Calculated properties

PBEsol run on AuBaCu [P-6m2, hexagonal], nickel substituting for gold, substituted fraction x = 1/8 (remark: doubtful) finished: substitution energy = 1.5 eV
BEEF-vdW run on PdSe6Zr2 (001) [C2/m, monoclinic], 10.1 Å thick film (remark: doubtful: it includes the strain energy of another functional's geometry) finished: surface energy γ = 0.6 J/m^2
HSE06 run on CuGaO4Si [I212121, orthorhombic], neutral oxygen vacancy (next to 1 Ga and 1 Si), 28-atom supercell, referenced to the pure elements (remark: doubtful: it includes the strain energy of another functional's geometry) finished: formation enthalpy = 4.2 eV
LDA+U run on Br2CoO3Sb2 [P-1, triclinic], nanosheet, number of layers: 1 (remark: not the ground state) finished: highest spin moment of any atom = 2.571 μB
PBEsol run on ZrMnRh2 [Fm-3m], (110) surface, 4.4 Å film finished: magnetic moment = 1.1 μ_B/atom
SCAN+rVV10 run on β-magnesium silicide finished: calculated largest eigenvalue gap in the neighborhood of the Fermi level = 0.400 eV, calculated energy of the lowest unoccupied state relative to the highest occupied state = 0.400 eV; vs observed: band gap 0.78 eV (antifluorite, indirect, extrapolated to 0 K, electrical measurements)
r2SCAN run on Cd4HgS2SeTe2 [Cm, monoclinic] finished: calculated E_gap = 0.6 eV
BEEF-vdW run on AsPSc2 [P63/mmc, hexagonal], neutral scandium vacancy, supercell size: 32 atoms finished: density of states within about 0.4 eV of the Fermi energy = 0.306 states/eV per atom
HSE06 run on Al2AsB2P3 (11-20) [P3m1, trigonal], 8.8 Å thick film finished: surface energy γ = 0.3 J/m^2
PBEsol run on MgNi (10-10) [P63/mmc, hexagonal], 8.6 Å thick film finished: density of states within about 0.2 eV of the Fermi energy = 0.674 states/eV per atom
HSE06 run on RuSi2Sr, (010) surface slab, thickness t ≈ 8 Å (ordered-cell indices), Os substitution at the outermost Ru sites finished: calculated E_gap = 0.0 eV
PBEsol run on NbS3SeSn [Ima2, orthorhombic] finished: cell volume per atom = 23 Å³ per atom
r2SCAN run on Ta2NbAsP2 [Amm2], (010) surface, 19.9 Å film finished: work function = 4.3 eV
r2SCAN run on CdHgSe3Zn [P1, triclinic], aluminum substituting for mercury (site 2 of 2), substituted fraction x = 1/4 finished: calculated largest eigenvalue gap in the neighborhood of the Fermi level = 0.687 eV, calculated energy of the lowest unoccupied state relative to the highest occupied state = 0.000 eV
r2SCAN run on TiWCo4 [P-6m2], V substituting for Ti, 1 in 6 finished: lattice parameter a = 4.717 angstrom, c-axis length = 7.657 angstrom, mean dopant–neighbour distance over the 16 closest atoms = 2.780 angstrom, per-atom volume change ΔV/V_0 = -0.409 %
PBEsol run on CsCl-type AgLa (110), 13.3 Å thick film finished: surface energy γ = 0.9 J/m^2
SCAN run on S3ScZr [P-6c2, hexagonal] finished: calculated E_gap = 0.0 eV
SevenNet-l3i5+D3(BJ) (machine-learned potential) run on Hf3S8Sr2 [C2/m, monoclinic], phosphorus substituting for sulfur (site 2 of 3), substituted fraction x = 1/16 finished: substitution energy = 2.6 eV
HISS run on GeInPt5 [P4/mmm, tetragonal], iridium substituting for platinum (12-fold site), substituted fraction x = 1/20 finished: density of states within about 0.4 eV of the Fermi energy = 0.363 states/eV per atom
r2SCAN run on C2CrTaV [R3m, rhombohedral], nitrogen substituting for carbon (next to 3 Ta and 3 V), substituted fraction x = 1/14 finished: density of states within about 0.4 eV of the Fermi energy = 0.681 states/eV per atom
r2SCAN+SOC run on Cl6Fr2Ta (111) [Fm-3m, cubic], 12.0 Å thick film finished: surface energy γ = 0.1 J/m^2
PBEsol run on F6LiRbRu (11-20) [P312, trigonal], 10.6 Å thick film finished: magnetic moment = 0.3 μ_B/atom
LDA run on In5Al3As8 [Pm], neutral In vacancy (site 5 of 5), 32-atom cell, from the pure elements (remark: doubtful: it includes the strain energy of another functional's geometry) finished: formation enthalpy = 3.6 eV
r2SCAN run on AgAu3Ba2Ga4 [P-4m2, tetragonal], neutral barium vacancy, supercell size: 30 atoms finished: average outward movement of the atoms coordinating the defect site = -0.058 angstrom, largest host-atom relaxation distance = 0.161 angstrom
r2SCAN+SOC run on HfZrCS [P63mc], neutral Zr interstitial, 32-atom cell finished: density of states within about 0.4 eV of the Fermi energy = 0.298 states/eV per atom
LDA run on CoMnSe2 [P-4m2, tetragonal] (remark: doubtful) finished: magnetic moment = 0.3 μ_B/atom
HSE06 run on SbScSeTe2, bismuth substituting for selenium in a sheet, substituted fraction x = 1/4 (remark: doubtful: it includes the strain energy of another functional's geometry) finished: substitution energy = 2.9 eV
PET-OMAD-S (machine-learned potential) run on AgRhSr4 (001) [C2/c, monoclinic], 11.5 Å thick film finished: surface energy γ = 0.4 J/m^2
PET-MAD-S 1.6 (machine-learned potential) run on Y4CSeS2 [P2/m], I substituting for S (site 2 of 2), 1 in 8 finished: substitution energy = 2.2 eV
HSE06 run on CuInS2 [Pna21], (010) surface, 3.9 Å film finished: ⟨d_NN⟩ = 2.303 angstrom, extent of the slab's atomic coordinates along the surface normal = 2.523 angstrom, shortest interatomic distance = 2.234 angstrom
r2SCAN run on SnAt2 [P63mc] finished: conduction-band effective mass = 0.21 mₑ
r2SCAN run on InGa3AsSb3 [Cm], neutral Sb vacancy (next to 5 Ga and 2 Sb), 32-atom cell finished: average outward movement of the atoms coordinating the defect site = -0.505 angstrom, largest host-atom relaxation distance = 3.293 angstrom